First-principles data

formula	space group	theory	bulk modulus B<sub>0</sub> [GPa]
trigonal Os<sub>6</sub>WCr	P-3m1, trigonal	MACE-MPA-0 (machine-learned potential)	386
monoclinic SnKFBr<sub>2</sub>	P2<sub>1</sub>/m, monoclinic	PET-MAD-S 1.6+D3(BJ) (machine-learned potential)	18